When monoclinic TiHfO₄ (P2₁, No. 4) (+2% uniaxial strain along [001]) is calculated with r2SCAN, the distance from O to its farthest first-shell neighbor is 2.248 angstrom and the average Poisson strain is -0.398 %.

When triclinic MnNaO₂ (P1̄, No. 2) is calculated with PBE, the distance from O to its farthest first-shell neighbor is 1.926 angstrom.

When orthorhombic VTaO₅ (Cmmm, No. 65) (at 1.5 GPa) is calculated with r2SCAN, the distance from O to its farthest first-shell neighbor is 1.921 angstrom and the volumetric strain is -1.032 %.

We ran PBEsol on ferroelectric orthorhombic HfO₂ and found that its distance from O to its farthest first-shell neighbor is 2.221 angstrom.

We ran PBE on orthorhombic NbRuO₄ (Cmmm, No. 65) (at 15 GPa) and found that its distance from O to its farthest first-shell neighbor is 2.000 angstrom and its volumetric strain is -6.105 %.

We ran PBEsol on monoclinic ZnMgO₂ (Cm, No. 8) (-1% biaxial strain in the (001) plane) and found that its distance from O to its farthest first-shell neighbor is 1.987 angstrom and its strain perpendicular to the (001) plane is 1.062 %.

We ran PBEsol on Ta2O5 (Cmmm) (at 5 GPa) and found that its distance from O to its farthest first-shell neighbor is 2.180 angstrom and its volumetric strain is -2.063 %.

When WMoO6 (Cmm2) (+2% uniaxial strain along [100]) is calculated with PBE, the distance from O to its farthest first-shell neighbor is 1.817 angstrom and the average Poisson strain is -0.714 %.

When monoclinic Si₂CO₆ (C2, No. 5) (-2% uniaxial strain along [010]) is calculated with PBE, the distance from O to its farthest first-shell neighbor is 1.622 angstrom and the average Poisson strain is 0.499 %.

We ran PBE on TaNb3O8 (C2/m) (+1% uniaxial strain along [100]) and found that its distance from O to its farthest first-shell neighbor is 2.090 angstrom and its average Poisson strain is -0.403 %.

When ScGaO3 (C2/m) (-3% uniaxial strain along [100]) is calculated with PBEsol, the distance from O to its farthest first-shell neighbor is 2.058 angstrom and the average Poisson strain is 0.860 %.

We ran PBEsol on monoclinic YLa₅O₉ (Cm, No. 8) (-3.6% biaxial strain in the (010) plane) and found that its distance from O to its farthest first-shell neighbor is 3.135 angstrom and its strain perpendicular to the (010) plane is 3.784 %.

We ran PBEsol on orthorhombic VNbO₄ (Cmmm, No. 65) (+0.75% biaxial strain in the (001) plane) (remark: not the ground state) and found that its distance from O to its farthest first-shell neighbor is 2.010 angstrom and its strain perpendicular to the (001) plane is -0.788 %.

We ran r2SCAN on HfTaGeO6 (Imm2) (at 10 GPa) and found that its distance from O to its farthest first-shell neighbor is 2.530 angstrom and its volumetric strain is -3.885 %.

When MgCdZnO3 (Imm2) is calculated with PBE, the distance from O to its farthest first-shell neighbor is 2.221 angstrom.

When TiO2-II (Pbcn) (+3% biaxial strain in the (010) plane) is calculated with PBE, the distance from O to its farthest first-shell neighbor is 2.110 angstrom and the strain perpendicular to the (010) plane is -2.820 %.

We ran PBEsol on B-Nb2O5 (C2/c) (+0.8% uniaxial strain along [010]) and found that its distance from O to its farthest first-shell neighbor is 2.199 angstrom and its average Poisson strain is -0.207 %.